First-principles data

Within r2SCAN+rVV10, orthorhombic intermetallic Sr₃In₂Bi₃ in Cmcm is found to have an occupation n_5s per In atom of 1.6, an EF-referenced center of mass of the occupied In 5s partial DOS of -5.14 eV, an occupation n_5p per In atom of 2.1, an occupation n_6s per Bi atom of 1.8, an EF-referenced center of mass of the occupied Bi 6s partial DOS of -10.96 eV and an occupation n_6p per Bi atom of 4.0.